monoclinic ordered Mg0.125Zn0.875O (Pm, monoclinic), -1.6% [010] uniaxial strain | PET-OMat-S (machine-learned potential) | cell volume per atom: 12.3 Å^3/atom
tetragonal O5 Si1 W1 (I4mm, tetragonal) | MACE-MPA-0 (machine-learned potential) | cell volume per atom: 15.3 Å^3/atom